Simulation summary

Within HSE06, ScInAlN3 in P3m1 (-2.25% uniaxial strain along [1-100]) is found to have a theoretical VBM–CBM gap of 2.80 eV.
Within GGA-PBEsol, TiW6Ga in Amm2 is found to have a theoretical VBM–CBM gap of 0.00 eV.
Within HISS, hexagonal VFeSb in P6$_{3}$/mmc, No. 194 is found to have a theoretical VBM–CBM gap of 0.00 eV.
In the lab, unstrained PtS (tetragonal, B17, P42/mmc) shows an optical gap of 0.8 eV (polycrystal). PtS in P42/mmc (-1.5% uniaxial strain along [100], other dimensions held) was studied in BEEF-vdW, where its theoretical VBM–CBM gap equals 0.29 eV.
Within HSE06, rhombohedral Al$_{2}$PAs in R$\bar{3}$m, No. 166 (+2.4% biaxial strain in the (0001) plane) is found to have a theoretical VBM–CBM gap of 0.00 eV.
When InGaP2 (phase not stated) is measured, the band gap is 1.83 eV (p-type). Within HSE06, rhombohedral InGaP$_{2}$ in R3m, No. 160 is found to have a theoretical VBM–CBM gap of 1.59 eV.
Ga4BNP4 in Cm was studied in HSE06, where its theoretical VBM–CBM gap equals 1.16 eV.
rhombohedral CaGeF$_{6}$ in R$\bar{3}$, No. 148 was studied in HSE06, where its theoretical VBM–CBM gap equals 8.98 eV.